First-principles data

1. clean (100) surface of silicon with buckled dimers in a p(2×2) arrangement, one impact of a neutral 75 eV Ar atom, 0° off normal, aimed 0.1 Å from the uppermost Si, initial line of flight 0.10 Å from top Si and 1.82 Å from Si at depth 1.4 Å, T_sub = 0 K, at the time step with the largest force on the projectile: r2SCAN meta-GGA (remark: not checked against measurements; one trajectory, not a mean) potential energy (relative to the slab at rest and the projectile far away) 29.70 eV
2. clean (111) surface of platinum, one impact of a neutral 6.8 eV Xe atom, configuration of maximum force on the projectile, approach at 30° from perpendicular, extrapolated incoming path passing two first-layer Pt atoms at 1.38 and 1.12 Å, target temperature 0 K: RPBE on r2SCAN geometries (remark: not checked against measurements; one trajectory, not a mean) potential energy (relative to the slab at rest and the projectile far away) 4.05 eV
3. fluorinated monoclinic HfO2(-111), with 18.3 F per nm², one impact of a neutral 25 eV Ar atom, incident along the normal, aimed at a point 0.1 Å from the highest atom, which is F, on a line that passes 0.08 Å from F 1.8 Å above the top and 0.69 Å from Hf at the top, slab at 0 K, at the moment of the greatest force on the projectile: r2SCAN+rVV10 on r2SCAN geometries (remark: not checked against measurements; one trajectory, not a mean) potential energy (relative to the slab at rest and the projectile far away) 11.96 eV
4. clean (110) surface of tungsten, one impact of a neutral 25 eV H atom, 0° off normal, aimed 0.1 Å from the uppermost W, initial line of flight 0.10 Å from top W and 1.48 Å from W at depth 2.1 Å, T_sub = 0 K, at the time step with the largest force on the projectile: PBEsol on r2SCAN geometries (remark: not checked against measurements; one trajectory, not a mean; leaves out the loss to the electrons, which may be larger) potential energy (relative to the slab at rest and the projectile far away) 24.66 eV
5. (0001) facet of a graphite crystal, one impact of a neutral 42 eV Ar atom, incident along the normal, on a line that passes 0.70 Å from C at the top and 0.72 Å from C at the top, slab at 0 K, at the moment of the greatest force on the projectile: PBEsol on r2SCAN geometries (remark: not checked against measurements; one trajectory, not a mean) potential energy (relative to the slab at rest and the projectile far away) 18.61 eV
6. Mo(110), with half a layer of O in threefold hollows (2×1), one impact of a neutral 25 eV Ar atom, incident along the normal, aimed at a point 0.1 Å from the highest Mo atom, on a line that passes 1.77 Å from O 1.1 Å above the top and 1.78 Å from O 1.1 Å above the top, slab at 0 K, at the moment of the greatest force on the projectile: r2SCAN meta-GGA (remark: not checked against measurements; one trajectory, not a mean) potential energy (relative to the slab at rest and the projectile far away) 17.37 eV
7. monolayer of MoS2, one impact of a neutral 15 eV Ar atom, incident along the normal, on a line that passes 1.44 Å from S at the top and 1.89 Å from S at the top, slab at 0 K, at the moment of the greatest force on the projectile: PBEsol on r2SCAN geometries (remark: not checked against measurements; one trajectory, not a mean) potential energy (relative to the slab at rest and the projectile far away) 6.84 eV
8. amorphous SiO₂ (1.4 free OH nm⁻²), one impact of a neutral 50 eV Ar atom, incident at 30° from the normal, on a line that passes 1.84 Å from O 1.0 Å below the top and 1.53 Å from O 2.8 Å below the top, slab at 0 K, at the moment of the greatest force on the projectile: PBEsol on r2SCAN geometries (remark: not checked against measurements; one trajectory, not a mean; a learned potential made the glass) potential energy (relative to the slab at rest and the projectile far away) 18.14 eV
9. clean (111) surface of copper, one impact of a neutral 75 eV Ar atom, 0° off normal, aimed 0.1 Å from the uppermost Cu, initial line of flight 0.10 Å from top Cu and 1.36 Å from Cu at depth 2.1 Å, T_sub = 0 K, at the time step with the largest force on the projectile: r2SCAN meta-GGA (remark: not checked against measurements; the pseudopotentials make the closest collision's repulsion too high; one trajectory, not a mean) potential energy (relative to the slab at rest and the projectile far away) 46.75 eV